Formula	System	Method	Remark	Energy of the adsorbed products relative to the separated reactants, with surface annealing [eV]
a-MoO3 surface (4.1 OH nm⁻²) representing the native oxide of molybdenum	reaction H2 → H* + H*, 1.46 nm² cell	r2SCAN+rVV10	not checked against measurements; one patch of a glass that a learned potential made	1.02